At the r2SCAN and r2SCAN+rVV10 level, magnesium fluorosulfate (MgS₂O₆F₂) (P3̄, trigonal) shows a high-frequency dielectric constant of 2.14, an ionic contribution to the dielectric constant of 1.60, an optical refractive index of 1.46, a birefringence δ of 0.047, a below-gap reflectance of 0.035 and an electronic polarizability of 9.42 Å³ per formula unit.
At the r2SCAN and HSE06 level, BaCoOS (Cmcm) shows a high-frequency dielectric constant of 5.05, an ionic contribution to the dielectric constant of 8.86, an optical refractive index of 2.25, a birefringence δ of 0.121, a below-gap reflectance of 0.147 and an electronic polarizability of 10.5 Å³ per formula unit.
At the HSE06 level, CuK₂Sb (Cmcm, orthorhombic) shows a high-frequency dielectric constant of 5.92, an optical refractive index of 2.43, a birefringence δ of 0.378, a below-gap reflectance of 0.174 and an electronic polarizability of 18.8 Å³ per formula unit.
At the HSE06 level, MoZrO₅ (C2/c, monoclinic) shows a high-frequency dielectric constant of 3.53, an optical refractive index of 1.88, a birefringence δ of 0.180, a below-gap reflectance of 0.093 and an electronic polarizability of 12.6 Å³ per formula unit.
At the r²SCAN level, MgS (R3m) shows a high-frequency dielectric constant of 3.76, an ionic contribution to the dielectric constant of 2.55, an optical refractive index of 1.94, a birefringence δ of 0.018, a below-gap reflectance of 0.102 and an electronic polarizability of 5.19 Å³ per formula unit. Measurements on MgS (Fm-3m) find a refractive index of 2.268 (at 589 nm, 298 K). Measurements on MgS (rock-salt, Fm-3m) find an electronic permittivity of 5.11.
According to r2SCAN+U and PBEsol+U, Ni₂Te₃O₈ (C2/c, monoclinic) has a high-frequency dielectric constant of 4.63, an ionic contribution to the dielectric constant of 11.2, an optical refractive index of 2.15, a birefringence δ of 0.246, a below-gap reflectance of 0.134 and an electronic polarizability of 24.2 Å³ per formula unit.
At the HSE06 level, orthorhombic beta-sodium vanadium oxyphosphate shows a high-frequency dielectric constant of 3.30, an optical refractive index of 1.82, a birefringence δ of 0.170, a below-gap reflectance of 0.084 and an electronic polarizability of 9.42 Å³ per formula unit.
According to r²SCAN, PdCaBaO₃ (C2/m, monoclinic) has a high-frequency dielectric constant of 5.57, an ionic contribution to the dielectric constant of 10.8, an optical refractive index of 2.36, a birefringence δ of 0.380, a below-gap reflectance of 0.164 and an electronic polarizability of 13.2 Å³ per formula unit.
At the r2SCAN and r2SCAN+rVV10 level, InGaP2S8 (P222) shows a high-frequency dielectric constant of 4.05, an ionic contribution to the dielectric constant of 1.54, an optical refractive index of 2.01, a birefringence δ of 0.137, a below-gap reflectance of 0.113 and an electronic polarizability of 38.9 Å³ per formula unit.
According to r²SCAN, irarsite (IrAsS) (P2₁3, cubic) has a high-frequency dielectric constant of 13.8, an ionic contribution to the dielectric constant of 3.04, an optical refractive index of 3.72, a birefringence δ of 0.000, a below-gap reflectance of 0.332 and an electronic polarizability of 9.49 Å³ per formula unit.
According to HSE06, TaRhNiO₆ (P4₂nm, tetragonal) has a high-frequency dielectric constant of 10.6, an optical refractive index of 3.26, a birefringence δ of 0.079, a below-gap reflectance of 0.282 and an electronic polarizability of 17.7 Å³ per formula unit.
At the HSE06 level, RbMnCl3·2H2O (P-1) shows a high-frequency dielectric constant of 2.59, an optical refractive index of 1.61, a birefringence δ of 0.078, a below-gap reflectance of 0.054 and an electronic polarizability of 14.8 Å³ per formula unit.
According to HSE06, Mg14MnFeO16 (Pmmm) has a high-frequency dielectric constant of 3.20, an optical refractive index of 1.79, a birefringence δ of 0.020, a below-gap reflectance of 0.080 and an electronic polarizability of 30.7 Å³ per formula unit.
At the HSE06 level, SmN (Fm-3m) shows a high-frequency dielectric constant of 10.2, an optical refractive index of 3.20, a birefringence δ of 0.000, a below-gap reflectance of 0.274 and an electronic polarizability of 5.81 Å³ per formula unit.
At the r2SCAN and r2SCAN+rVV10 level, NdTeO₃Br (P4/nmm, tetragonal) (remark: has imaginary modes) shows a high-frequency dielectric constant of 6.77, an optical refractive index of 2.60, a birefringence δ of 0.487, a below-gap reflectance of 0.198, an electronic polarizability of 15.7 Å³ per formula unit and a maximum polar LO phonon wavenumber of 679 cm-1.
According to HSE06, Al₂Cu₂TeS₃ (C2, monoclinic) has a high-frequency dielectric constant of 6.16, an optical refractive index of 2.48, a birefringence δ of 0.016, a below-gap reflectance of 0.181 and an electronic polarizability of 24.6 Å³ per formula unit.